formula, space group, case, functional, remark, ¹⁷O isotropic hyperfine coupling constant [MHz], anisotropic ¹⁷O hyperfine coupling constant b (A∥ = a + 2b) [MHz], ¹⁷O quadrupole coupling constant [MHz], spin-up minus spin-down electron count in the atom's Voronoi cell [electrons]
monoclinic HfO2, P21/c, "interstitial Ru, charge +2, spin 1, about Ci symmetry, nucleus: O with 1 Ru at 2.00 Å and 3 Hf at 2.18 to 2.21 Å, 2.0 Å from the atom with the most spin, mean of 2 alike", PBEsol on HSE06 geometries, the ground state is unsure, -2.24, -5.50, -3.16, 0.080
alpha-quartz SiO2, P3221, "P on Si's site next to interstitial H, charge +1, spin 1/2, about C1 symmetry, nucleus: O with 2 Si at 1.62 Å, 3.22 Å from the atom with the most spin", DD-PBE0 on HSE06 geometries, this charge is never the stable one, -8.11, -1.75, -5.36, 0.016